Relaxed structures from a DFT study of these cases:
- a regular Ge-Ge bond with added 2 F near the interface of GeO2 on Ge(001)
- a regular Ge-Ge bond near the interface of GeO2 on Ge(001)

They can include metastable forms and reference structures, such as a clean host or a free molecule. Learned potentials proposed many of the starting structures, and made any amorphous part.

A periodic cell (F2Ge124H6O63, charge +2), relaxed in HSE06:
195
Lattice="11.3532 0 0 0 11.3532 0 0.4811 -0.3806 28.5721" pbc="T T T"
O 8.141 2.043 0
H 4.341 9.283 0.043
O 4.986 4.864 0.103
O 5.813 0.539 0.562
O 3.151 2.821 0.824
O 8.575 8.231 0.772
H 11.16 5.446 1.012
Ge 7.199 1.352 1.323
Ge 2.026 7.427 1.268
Ge 9.768 9.47 1.26
Ge 1.965 1.651 1.448
Ge 4.267 4.03 1.484
Ge 10.188 4.38 1.518
Ge 3.854 9.167 1.471
Ge 7.445 7.114 1.62
Ge 0.187 8.395 2.622
Ge 8.611 11.176 2.624
Ge 0.17 2.756 2.735
Ge 2.935 5.631 2.725
Ge 3.049 11.176 2.695
Ge 5.896 2.785 2.808
Ge 5.731 8.351 2.829
Ge 8.73 5.601 2.999
Ge 4.483 1.251 4.137
Ge 10.07 1.259 4.055
Ge 1.515 9.871 4.116
Ge 7.185 9.851 4.138
Ge 1.543 4.195 4.168
Ge 4.392 6.903 4.244
Ge 10.208 7.048 4.232
Ge 7.252 4.165 4.282
Ge 3.01 2.718 5.497
Ge 2.953 8.416 5.539
Ge 8.668 8.451 5.532
Ge 8.701 2.682 5.559
Ge 0.189 5.582 5.647
Ge 5.853 11.249 5.624
Ge 0.112 11.254 5.553
Ge 5.804 5.539 5.674
Ge 1.573 1.324 6.936
Ge 7.281 1.306 7.017
Ge 4.384 4.093 7.018
Ge 10.092 4.13 6.987
Ge 1.597 7.001 7.028
Ge 7.263 7.016 6.971
Ge 4.395 9.814 6.973
Ge 10.057 9.847 6.989
Ge 2.987 -0.098 8.365
Ge 8.672 -0.109 8.44
Ge 0.171 2.721 8.391
Ge 5.836 2.709 8.41
Ge 2.996 5.553 8.426
Ge 8.655 5.567 8.367
Ge 5.83 8.411 8.395
Ge 11.484 8.416 8.382
Ge 4.412 1.296 9.815
Ge 10.111 1.308 9.823
Ge 1.57 4.132 9.836
Ge 7.24 4.163 9.793
Ge 4.436 6.97 9.817
Ge 10.056 6.993 9.786
Ge 1.571 9.829 9.77
Ge 7.231 9.826 9.84
Ge 11.535 -0.136 11.215
Ge 3.012 2.713 11.247
Ge 8.678 2.758 11.181
Ge 5.824 5.541 11.243
Ge 11.472 5.585 11.185
Ge 2.996 8.423 11.182
Ge 8.637 8.383 11.24
Ge 5.817 -0.101 11.257
Ge 1.599 1.256 12.641
Ge 7.27 1.364 12.61
Ge 10.061 4.181 12.606
Ge 1.593 6.975 12.56
Ge 10.117 9.791 12.612
Ge 4.422 4.127 12.689
Ge 7.207 6.965 12.666
Ge 4.386 9.809 12.657
Ge 11.546 2.762 13.931
Ge 8.698 -0.097 13.956
Ge 2.947 5.58 14.027
Ge 11.5 8.319 14.036
Ge 5.851 2.703 14.113
Ge 8.616 5.539 14.065
Ge 5.748 8.371 14.078
Ge 3.002 -0.118 14.165
Ge 10.076 1.422 15.317
Ge 7.232 9.867 15.298
Ge 1.566 4.123 15.416
Ge 10.141 6.849 15.446
Ge 4.217 7.038 15.533
Ge 1.708 9.561 15.459
Ge 4.504 1.229 15.589
Ge 7.206 4.17 15.555
F 11.435 0.751 16.346
Ge 8.94 8.664 16.479
Ge 8.907 2.942 16.834
Ge 3.262 2.988 16.787
F 10.303 9.78 16.758
Ge 5.976 -0.213 16.919
Ge 11.325 5.255 16.852
Ge 5.539 5.457 16.862
Ge 2.9 8.375 17.285
O 10.092 4.111 17.37
O 4.38 4.209 17.413
H 6.87 0.642 17.817
H 0.609 5.702 18.141
O 8.259 8.582 18.083
Ge 1.485 0.362 18.162
O 6.206 6.458 18.156
O 2.435 2.298 18.313
O 8.482 2.165 18.36
Ge 4.619 9.752 18.402
O 1.989 7.425 18.515
O 11.538 0.716 19.346
O 3.755 11.053 19.282
O 10.561 7.448 19.38
O 6.788 3.976 19.531
Ge 9.098 8.395 19.598
O 5.427 8.774 19.621
Ge 6.265 7.243 19.728
Ge 0.863 7.889 19.793
O 0.974 9.63 19.756
Ge 8.253 3.046 19.853
Ge 2.559 2.937 20.01
O 3.914 3.983 20.099
O 1.134 3.879 20.221
O 9.615 4.055 20.237
O 9.513 9.987 20.176
O 7.854 7.511 20.435
Ge 11.087 10.723 20.392
Ge 5.502 4.416 20.647
O 5.489 6.14 20.843
Ge 3.892 0.241 20.959
O 2.666 1.498 20.985
O 5.48 0.874 21.208
O 7.969 1.935 21.156
Ge 11.035 3.765 21.205
O 1.2 7.281 21.377
O 10.926 2.202 21.892
O 3.533 10.203 21.902
Ge 6.501 1.98 22.102
O 5.859 3.604 22.136
O 11.296 10.878 22.086
O 11.092 5.012 22.381
O 5.686 8.354 22.556
Ge 0.451 6.536 22.79
Ge 11.336 0.98 23.051
Ge 4.463 9.461 23.185
O 10.435 7.396 23.491
O 1.583 1.038 23.708
O 6.845 1.611 23.734
O 7.71 6.371 23.697
O 3.508 2.994 23.753
Ge 6.14 7.147 23.773
O 1.757 6.244 23.901
O 4.705 6.125 23.988
O 3.274 8.607 24.118
O 5.104 10.819 24.055
H 4.063 3.659 24.17
O 10.127 1.005 24.269
O 8.03 10.512 24.543
Ge 6.593 0.14 24.621
Ge 9.244 6.673 24.585
Ge 3.226 6.923 24.571
Ge 2.224 2.313 24.704
O 0.922 3.464 24.858
O 6.091 8.256 25.133
O 10.029 5.232 25.174
Ge 9.468 -0.191 25.366
O 10.581 9.826 25.489
Ge 11.239 4.274 25.994
O 8.766 7.669 25.953
O 2.866 1.605 26.157
O 6.411 0.666 26.273
O 3.132 6.682 26.294
Ge 7.132 8.015 26.499
O 1.743 10.226 26.451
H 9.145 0.463 26.683
O 10.393 2.996 26.835
Ge 11.594 9.433 26.84
O 0.532 7.724 26.856
Ge 2.69 0.162 27.107
O 0.903 5.08 27.175
O 6.44 6.599 27.224
Ge 1.767 6.6 27.411
O 6.946 9.462 27.453
O 4.222 10.752 27.452
Ge 5.953 10.924 27.54
O 8.097 4.321 27.665
Ge 9.352 3.23 28.226
Ge 6.94 5.411 28.408
O 10.832 9.874 28.358
O 1.796 0.591 28.541

A periodic cell (F2Ge124H6O63, charge +1, net moment 1 μB), relaxed in HSE06:
195
Lattice="11.3532 0 0 0 11.3532 0 0.4811 -0.3806 28.5721" pbc="T T T"
O 8.157 2.05 0.003
H 4.363 9.284 0.044
O 5.003 4.865 0.105
O 5.832 0.543 0.552
O 3.167 2.824 0.822
O 8.59 8.235 0.775
H 11.176 5.449 1.012
Ge 7.214 1.354 1.325
Ge 2.043 7.429 1.268
Ge 9.783 9.472 1.269
Ge 1.981 1.653 1.447
Ge 4.284 4.032 1.488
Ge 10.206 4.383 1.524
Ge 3.872 9.169 1.472
Ge 7.462 7.118 1.628
Ge 0.204 8.395 2.626
Ge 8.625 11.179 2.629
Ge 0.188 2.758 2.739
Ge 2.952 5.633 2.729
Ge 3.065 11.178 2.695
Ge 5.911 2.785 2.811
Ge 5.746 8.354 2.835
Ge 8.747 5.604 3.005
Ge 4.497 1.252 4.141
Ge 10.086 1.262 4.061
Ge 1.533 9.872 4.118
Ge 7.201 9.854 4.145
Ge 1.56 4.197 4.173
Ge 4.407 6.905 4.25
Ge 10.225 7.051 4.238
Ge 7.268 4.165 4.285
Ge 3.027 2.721 5.503
Ge 2.969 8.419 5.545
Ge 8.685 8.454 5.539
Ge 8.717 2.685 5.565
Ge 0.131 11.254 5.555
Ge 5.868 11.252 5.63
Ge 5.822 5.54 5.679
Ge 0.206 5.585 5.653
Ge 1.589 1.324 6.94
Ge 7.296 1.309 7.023
Ge 4.4 4.096 7.025
Ge 10.109 4.134 6.994
Ge 1.613 7.005 7.035
Ge 7.28 7.018 6.976
Ge 4.411 9.816 6.981
Ge 10.076 9.851 6.994
Ge 3.003 -0.096 8.373
Ge 8.69 -0.105 8.444
Ge 0.188 2.722 8.393
Ge 5.85 2.71 8.418
Ge 3.013 5.557 8.432
Ge 8.673 5.571 8.376
Ge 0.147 8.42 8.392
Ge 5.848 8.412 8.4
Ge 4.43 1.295 9.827
Ge 10.129 1.313 9.831
Ge 1.586 4.13 9.837
Ge 7.254 4.166 9.799
Ge 4.448 6.979 9.825
Ge 10.073 6.996 9.798
Ge 1.587 9.833 9.781
Ge 7.253 9.829 9.841
Ge 0.195 -0.128 11.224
Ge 8.693 2.763 11.188
Ge 5.84 5.547 11.247
Ge 11.497 5.583 11.187
Ge 3.014 8.428 11.191
Ge 8.658 8.395 11.249
Ge 5.837 -0.113 11.262
Ge 3.023 2.712 11.252
Ge 7.284 1.364 12.613
Ge 10.074 4.192 12.613
Ge 1.59 6.99 12.563
Ge 10.147 9.788 12.631
Ge 1.627 1.249 12.655
Ge 4.432 4.133 12.687
Ge 7.217 6.979 12.669
Ge 4.391 9.827 12.67
Ge 11.559 2.755 13.927
Ge 8.715 -0.102 13.965
Ge 2.953 5.59 14.013
Ge 11.577 8.366 14.049
Ge 5.86 2.702 14.107
Ge 8.641 5.573 14.069
Ge 5.741 8.365 14.084
Ge 3 -0.148 14.177
Ge 10.045 1.471 15.324
Ge 7.228 9.87 15.295
Ge 1.575 4.129 15.401
Ge 10.177 6.906 15.431
Ge 7.202 4.199 15.527
Ge 4.211 7.027 15.547
Ge 4.499 1.234 15.569
Ge 1.55 9.762 15.59
F 11.355 0.94 16.532
Ge 8.926 8.677 16.499
Ge 3.257 2.984 16.78
Ge 8.89 3.003 16.815
Ge 11.336 5.282 16.827
Ge 5.524 5.441 16.83
Ge 5.971 -0.206 16.905
F 10.202 9.868 16.864
Ge 2.888 8.409 17.204
O 4.393 4.189 17.42
O 10.078 4.167 17.364
H 6.878 0.647 17.791
H 0.645 5.718 18.109
O 6.219 6.405 18.135
O 8.233 8.514 18.096
Ge 1.2 0.255 18.177
O 8.467 2.201 18.33
O 2.412 2.334 18.268
Ge 4.628 9.716 18.358
O 1.991 7.5 18.508
O 3.802 11.015 19.256
O 11.247 0.668 19.351
O 10.559 7.419 19.376
O 6.752 3.959 19.533
Ge 9.06 8.301 19.612
O 5.451 8.746 19.585
Ge 6.239 7.195 19.695
Ge 8.226 3.045 19.838
Ge 0.851 7.918 19.771
O 0.865 9.669 19.787
Ge 2.529 2.901 19.956
O 3.873 3.949 20.142
O 1.097 3.835 20.204
O 9.577 4.059 20.252
O 9.398 9.866 20.3
O 7.83 7.385 20.429
Ge 10.926 10.693 20.455
Ge 5.464 4.4 20.645
O 5.424 6.125 20.819
Ge 3.868 0.218 20.911
O 2.608 1.444 20.918
O 7.939 1.91 21.124
O 5.434 0.88 21.228
Ge 11.012 3.766 21.195
O 1.2 7.321 21.365
O 10.868 2.232 21.943
O 3.519 10.2 21.897
Ge 6.482 1.977 22.087
O 5.862 3.61 22.14
O 11.18 10.886 22.14
O 11.097 5.032 22.353
O 5.692 8.355 22.55
Ge 0.46 6.551 22.764
Ge 11.294 0.999 23.077
Ge 4.462 9.464 23.165
O 10.446 7.401 23.49
O 1.559 1.035 23.695
O 6.854 1.602 23.715
O 3.509 2.968 23.731
O 7.716 6.372 23.695
Ge 6.145 7.149 23.764
O 1.762 6.25 23.88
O 4.711 6.125 23.982
H 4.054 3.652 24.133
O 3.284 8.608 24.115
O 5.11 10.805 24.059
O 10.131 1.038 24.343
O 8.041 10.513 24.547
Ge 6.599 0.138 24.607
Ge 9.255 6.673 24.575
Ge 3.229 6.924 24.556
Ge 2.222 2.302 24.686
O 0.938 3.473 24.857
O 6.1 8.249 25.131
O 10.034 5.23 25.171
Ge 9.464 -0.191 25.395
O 10.59 9.834 25.499
O 8.777 7.667 25.947
Ge 11.248 4.276 25.989
O 2.869 1.595 26.138
O 6.417 0.669 26.26
O 3.134 6.679 26.281
Ge 7.143 8.014 26.493
O 1.76 10.215 26.461
H 9.128 0.427 26.725
O 10.407 3 26.837
Ge 11.604 9.432 26.846
O 0.538 7.724 26.86
Ge 2.701 0.162 27.104
O 0.91 5.083 27.172
O 6.455 6.603 27.231
Ge 1.778 6.601 27.409
O 6.96 9.466 27.441
O 4.236 10.758 27.452
Ge 5.967 10.929 27.53
O 8.114 4.327 27.669
Ge 9.37 3.236 28.231
Ge 6.958 5.415 28.415
O 10.848 9.876 28.364
O 1.81 0.603 28.535

A periodic cell (F2Ge124H6O63), relaxed in HSE06:
195
Lattice="11.3532 0 0 0 11.3532 0 0.4811 -0.3806 28.5721" pbc="T T T"
H 4.313 9.307 0.069
O 4.994 4.85 0.15
O 5.805 0.542 0.586
O 8.577 8.242 0.821
O 3.15 2.828 0.865
H 11.153 5.432 1.032
Ge 7.203 1.354 1.328
Ge 2.024 7.426 1.293
Ge 9.762 9.479 1.335
Ge 1.962 1.652 1.473
Ge 4.27 4.029 1.537
Ge 10.182 4.364 1.534
Ge 3.847 9.17 1.502
Ge 7.447 7.118 1.66
Ge 0.189 8.39 2.667
Ge 3.042 11.176 2.727
Ge 8.598 11.188 2.672
Ge 0.168 2.754 2.77
Ge 5.906 2.778 2.84
Ge 2.933 5.636 2.764
Ge 5.726 8.354 2.861
Ge 8.733 5.594 3.026
Ge 10.064 1.265 4.1
Ge 4.482 1.251 4.171
Ge 1.54 4.198 4.206
Ge 1.514 9.873 4.159
Ge 7.175 9.855 4.181
Ge 7.254 4.164 4.318
Ge 4.389 6.91 4.284
Ge 10.207 7.04 4.271
Ge 3.012 2.723 5.536
Ge 8.701 2.689 5.607
Ge 2.954 8.422 5.587
Ge 8.665 8.45 5.57
Ge 0.108 11.257 5.595
Ge 5.807 5.542 5.712
Ge 0.189 5.582 5.694
Ge 5.846 11.251 5.67
Ge 1.566 1.332 6.976
Ge 10.094 4.134 7.04
Ge 7.263 7.02 7.017
Ge 4.392 9.819 7.027
Ge 10.057 9.845 7.031
Ge 7.28 1.308 7.062
Ge 4.387 4.099 7.062
Ge 1.598 7.005 7.077
Ge 2.974 -0.09 8.407
Ge 0.177 2.731 8.446
Ge 8.66 5.575 8.418
Ge 5.831 8.413 8.446
Ge 11.485 8.42 8.435
Ge 8.678 -0.107 8.483
Ge 5.835 2.71 8.46
Ge 3.001 5.558 8.475
Ge 7.248 4.165 9.841
Ge 10.068 6.99 9.846
Ge 1.569 9.837 9.827
Ge 4.391 1.304 9.857
Ge 10.122 1.306 9.874
Ge 1.576 4.143 9.895
Ge 4.431 6.981 9.876
Ge 7.239 9.833 9.885
Ge 8.691 2.761 11.229
Ge 2.991 8.433 11.242
Ge 0.195 -0.12 11.283
Ge 5.793 -0.109 11.276
Ge 3.006 2.718 11.313
Ge 5.827 5.541 11.287
Ge 11.496 5.594 11.26
Ge 8.653 8.392 11.287
Ge 7.217 1.378 12.606
Ge 1.618 1.259 12.736
Ge 4.413 4.152 12.746
Ge 10.103 4.158 12.666
Ge 1.574 7.02 12.657
Ge 7.215 6.969 12.701
Ge 4.368 9.841 12.712
Ge 10.124 9.799 12.675
Ge 8.642 -0.076 13.921
Ge 11.554 2.741 14.047
Ge 8.65 5.543 14.076
Ge 2.958 5.615 14.096
Ge 5.725 8.357 14.093
Ge 11.548 8.396 14.145
Ge 3.027 -0.127 14.248
Ge 5.849 2.719 14.152
Ge 10.027 1.323 15.324
Ge 7.199 9.871 15.278
Ge 1.639 4.12 15.498
Ge 10.165 6.848 15.473
Ge 7.237 4.191 15.56
Ge 4.27 7.03 15.627
Ge 4.509 1.285 15.657
Ge 1.603 9.748 15.683
F 1.537 1.359 16.51
Ge 8.807 8.567 16.494
Ge 11.584 0.129 16.697
Ge 8.907 2.902 16.775
Ge 5.98 -0.219 16.922
Ge 3.333 3.04 16.944
Ge 11.339 5.231 16.881
Ge 5.641 5.485 16.91
F 10.161 9.714 16.857
O 10.084 4.079 17.319
Ge 2.942 8.392 17.286
O 4.522 4.257 17.502
H 6.931 0.591 17.802
O 8.215 8.582 18.141
H 0.532 5.675 18.215
O 6.357 6.41 18.248
O 8.43 2.162 18.315
O 11.097 0.453 18.357
Ge 4.664 9.733 18.427
O 2.662 2.535 18.488
O 2.058 7.398 18.538
O 10.624 7.51 19.316
O 3.944 11.089 19.301
O 1.092 9.702 19.545
O 6.802 3.932 19.612
Ge 9.167 8.446 19.602
O 5.469 8.732 19.649
Ge 0.917 7.983 19.743
Ge 8.285 3.01 19.826
Ge 6.388 7.257 19.784
Ge 11.162 10.855 19.8
Ge 2.706 3.047 20.133
O 9.71 3.943 20.16
O 9.673 10.009 20.199
O 3.921 4.267 20.366
O 1.193 3.805 20.517
O 7.962 7.598 20.517
Ge 5.588 4.449 20.776
Ge 4.003 0.266 20.949
O 11.666 0.592 21.027
O 5.757 6.165 21.014
O 2.973 1.648 21.133
O 8.074 1.902 21.152
Ge 11.008 3.867 21.318
O 5.644 0.696 21.355
O 1.167 7.597 21.425
O 3.511 10.285 21.944
Ge 6.622 1.911 22.122
O 10.893 5.381 22.13
O 5.943 3.52 22.209
O 10.735 2.672 22.544
O 5.668 8.441 22.592
Ge 11.313 1.036 22.664
Ge 0.399 6.736 22.753
Ge 4.426 9.529 23.212
O 10.135 -0.07 23.258
O 10.419 7.547 23.59
O 1.334 0.997 23.735
O 3.42 2.903 23.693
O 7.684 6.421 23.694
Ge 6.099 7.179 23.748
O 7.026 1.525 23.753
O 1.7 6.305 23.835
O 4.65 6.161 23.942
H 3.924 3.612 24.104
O 3.235 8.65 24.132
O 5.057 10.837 24.178
Ge 3.172 6.956 24.535
Ge 2.109 2.272 24.638
Ge 9.215 6.722 24.588
O 7.946 10.371 24.624
Ge 6.591 0.114 24.666
Ge 9.552 -0.291 24.893
O 0.966 3.557 24.902
O 10.022 5.26 25.114
O 6.019 8.213 25.168
O 10.457 9.776 25.621
H 9.542 0.989 25.705
Ge 11.211 4.323 25.987
O 8.708 7.62 26.011
O 2.785 1.572 26.085
O 6.443 0.672 26.313
O 3.056 6.686 26.258
Ge 7.074 8.002 26.52
O 1.681 10.247 26.481
O 10.358 3.024 26.8
Ge 11.538 9.473 26.923
O 0.487 7.766 26.961
Ge 2.655 0.181 27.105
O 0.82 5.13 27.212
O 6.39 6.6 27.288
Ge 1.736 6.625 27.429
O 6.873 9.439 27.489
O 4.196 10.797 27.467
Ge 5.934 10.933 27.561
O 8.093 4.331 27.692
Ge 9.347 3.222 28.226
Ge 6.936 5.414 28.449
O 1.786 0.645 28.544
O 10.834 9.928 28.459
O 8.619 1.651 28.56

A periodic cell (Ge124H6O63), relaxed in r2SCAN:
193
Lattice="11.3532 0 0 0 11.3532 0 0.4811 -0.3806 28.5721" pbc="T T T"
H 4.35 9.276 0.026
O 4.965 4.847 0.062
O 5.789 0.536 0.544
O 8.56 8.21 0.726
O 3.143 2.802 0.782
H 11.132 5.415 0.972
Ge 2.024 7.422 1.247
Ge 9.753 9.454 1.234
Ge 7.191 1.346 1.304
Ge 1.962 1.635 1.448
Ge 4.258 4.016 1.464
Ge 10.171 4.355 1.511
Ge 3.854 9.161 1.451
Ge 7.432 7.105 1.612
Ge 0.178 8.384 2.603
Ge 8.601 11.162 2.606
Ge 0.163 2.74 2.735
Ge 2.927 5.615 2.711
Ge 3.048 11.162 2.693
Ge 5.889 2.776 2.795
Ge 5.72 8.343 2.823
Ge 8.72 5.589 2.988
Ge 4.48 1.24 4.135
Ge 10.061 1.237 4.054
Ge 7.179 9.84 4.134
Ge 1.505 9.856 4.11
Ge 1.537 4.183 4.167
Ge 4.383 6.888 4.238
Ge 10.2 7.035 4.224
Ge 7.245 4.149 4.276
Ge 3.004 2.702 5.503
Ge 2.94 8.398 5.54
Ge 8.662 8.436 5.533
Ge 8.691 2.663 5.56
Ge 0.179 5.568 5.649
Ge 0.102 11.23 5.559
Ge 5.846 11.235 5.627
Ge 5.797 5.522 5.674
Ge 1.562 1.305 6.943
Ge 7.276 1.285 7.026
Ge 4.38 4.077 7.028
Ge 10.086 4.109 6.991
Ge 1.585 6.987 7.037
Ge 7.255 7 6.974
Ge 4.379 9.799 6.974
Ge 10.05 9.82 7.005
Ge 0.16 2.7 8.405
Ge 5.834 2.69 8.425
Ge 2.987 5.538 8.435
Ge 8.652 5.549 8.374
Ge 5.811 8.39 8.397
Ge 11.475 8.387 8.415
Ge 2.974 11.235 8.381
Ge 8.659 11.216 8.456
Ge 4.409 1.274 9.829
Ge 10.106 1.276 9.841
Ge 1.56 4.119 9.845
Ge 7.243 4.149 9.808
Ge 10.05 6.947 9.824
Ge 4.422 6.956 9.836
Ge 1.557 9.815 9.801
Ge 7.208 9.794 9.849
Ge 3.004 2.7 11.248
Ge 8.685 2.747 11.202
Ge 11.472 5.532 11.248
Ge 8.607 8.342 11.247
Ge 2.991 8.407 11.216
Ge 5.801 -0.135 11.284
Ge 5.827 5.532 11.262
Ge 11.513 11.192 11.258
Ge 7.267 1.346 12.608
Ge 1.561 6.984 12.604
Ge 10.053 9.752 12.622
Ge 1.606 1.262 12.654
Ge 4.411 4.123 12.696
Ge 10.071 4.111 12.692
Ge 7.195 6.932 12.718
Ge 4.37 9.794 12.709
Ge 8.699 -0.076 13.982
Ge 2.951 5.582 14.05
Ge 11.505 2.616 14.062
Ge 5.849 2.685 14.118
Ge 8.653 5.522 14.127
Ge 11.438 8.297 14.062
Ge 5.778 8.392 14.141
Ge 2.922 -0.174 14.18
Ge 1.553 4.121 15.422
Ge 7.368 9.783 15.374
Ge 10.424 0.901 15.484
Ge 1.204 9.944 15.534
Ge 4.479 1.186 15.552
Ge 7.297 4.056 15.569
Ge 10.003 6.96 15.573
Ge 4.205 7.065 15.56
Ge 9.321 9.08 16.691
Ge 9.105 2.648 16.778
Ge 3.318 3.023 16.753
Ge 11.269 5.264 16.816
Ge 5.615 5.467 16.884
Ge 5.967 11.09 16.875
Ge 2.662 8.484 17.157
O 10.145 3.964 17.287
O 4.45 4.207 17.428
H 6.752 0.622 17.847
O 8.24 8.607 18.103
Ge 1.766 0.507 18.202
H 0.497 5.607 18.17
O 6.209 6.411 18.271
Ge 4.478 9.754 18.312
O 8.567 2.052 18.377
O 2.561 2.366 18.389
O 1.902 7.419 18.44
O 3.624 -0.22 19.261
O 0.461 0.784 19.438
O 6.824 3.927 19.502
O 10.492 7.473 19.532
Ge 9.071 8.521 19.615
O 5.244 8.783 19.599
Ge 8.312 3.012 19.803
Ge 6.255 7.351 19.755
Ge 0.838 7.867 19.77
O 1.041 9.603 19.758
Ge 2.651 3.071 20.056
O 3.942 4.207 20.126
O 9.591 10.143 20.076
O 9.663 4.053 20.186
O 1.194 3.971 20.274
Ge 11.21 10.76 20.36
O 7.79 7.759 20.535
Ge 5.589 4.478 20.634
Ge 3.911 0.309 20.942
O 5.665 6.187 20.959
O 2.812 1.669 21.092
O 5.562 0.801 21.164
O 8.043 1.953 21.171
Ge 11.061 3.777 21.192
O 1.247 7.239 21.354
O 10.97 2.204 21.874
O 3.489 10.284 21.892
Ge 6.538 1.972 22.052
O 5.855 3.581 22.107
O 11.356 10.861 22.081
O 11.036 5.013 22.396
O 5.656 8.43 22.518
Ge 0.442 6.535 22.753
Ge 11.356 0.97 23.033
Ge 4.413 9.51 23.161
O 10.436 7.425 23.466
O 7.695 6.399 23.643
O 1.595 1.016 23.732
O 6.839 1.608 23.706
Ge 6.119 7.181 23.695
O 3.506 3.015 23.775
O 4.683 6.149 23.919
O 1.723 6.231 23.908
O 3.215 8.629 24.069
O 5.046 10.843 24.092
O 10.107 1.002 24.224
H 4.056 3.68 24.206
Ge 9.231 6.696 24.542
Ge 3.204 6.94 24.528
O 8.004 10.493 24.518
Ge 6.572 0.143 24.599
Ge 2.209 2.324 24.707
O 0.875 3.457 24.805
O 6.059 8.258 25.095
O 9.983 5.24 25.157
Ge 9.453 -0.196 25.326
O 10.574 9.82 25.431
O 8.755 7.689 25.921
Ge 11.215 4.285 25.957
O 2.834 1.64 26.188
O 6.414 0.687 26.256
O 3.144 6.701 26.26
O 1.73 10.226 26.417
Ge 7.107 8.011 26.46
H 9.139 0.454 26.647
O 10.379 2.995 26.804
O 0.514 7.711 26.788
Ge 11.574 9.425 26.799
Ge 2.67 0.163 27.099
O 0.913 5.072 27.128
O 6.42 6.591 27.193
Ge 1.767 6.607 27.376
O 6.943 9.464 27.422
O 4.21 10.743 27.408
Ge 5.944 10.929 27.512
O 8.087 4.326 27.629
Ge 9.338 3.226 28.207
O 10.792 9.864 28.311
Ge 6.926 5.409 28.395
O 1.775 0.553 28.546
O 8.59 1.651 28.518
